First-principles data

Q: What does optB88-vdW give for Sn3PtS4Se4 in Pm, No. 6?
A: The calculated largest gap near EF is 0.566 eV and the calculated ε(lowest unoccupied) − ε(highest occupied) is 0.566 eV.

Q: What does DFT (r2SCAN) give for a neutral missing Al atom (site 4 of 4) in In2Al4AsSb5 in P1, No. 1 (24-atom simulation cell)?
A: The calculated largest gap near EF is 0.385 eV and the calculated ε(lowest unoccupied) − ε(highest occupied) is 0.000 eV.

Q: What does hybrid DFT (HSE06) give for a neutral Si-on-Zn antisite in Zn2Si3O8 in C2/m, No. 12 (26-atom simulation cell) (remark: doubtful)?
A: The calculated largest gap near EF is 2.792 eV.

When Mg2GeO4 (spinel, Fd-3m) is measured, the optical gap is 5.1 eV (film, spectroscopic ellipsometry).
Task: estimate the HISS result for magnesium orthogermanate in Imma, No. 74.
Answer: calculated largest gap near EF 6.191 eV and calculated ε(lowest unoccupied) − ε(highest occupied) 6.191 eV

When undoped Sc2Se3 (Fddd) is measured, the band gap is 2.13 eV.
Task: estimate the AM05 result for a neutral missing Sc atom (site 2 of 3) in scandium sesquiselenide in P-31c, No. 163 (40-atom simulation cell).
Answer: calculated largest gap near EF 0.634 eV and calculated ε(lowest unoccupied) − ε(highest occupied) 0.000 eV

Q: What does hybrid DFT (HSE06) give for In substituting for Zn (site 2 of 2) in Zn2SnGeP4 in I-4 (1 in 10)?
A: The calculated largest gap near EF is 1.765 eV and the calculated ε(lowest unoccupied) − ε(highest occupied) is 0.000 eV.

Q: What does hybrid DFT (HSE06) give for Pd substituting for Cu in chalcopyrite-type CuPN2 (on 1 of 16 sublattice sites)?
A: The calculated largest gap near EF is 2.245 eV, the calculated ε(lowest unoccupied) − ε(highest occupied) is 2.245 eV, the total spin magnetic moment of the cell is 1 μB and the maximum site-projected spin moment is 0.676 μB.

Q: What does PBEsol+D3 give for LaCuO3 in P21/c, No. 14?
A: The calculated largest gap near EF is 0.795 eV and the calculated ε(lowest unoccupied) − ε(highest occupied) is 0.795 eV.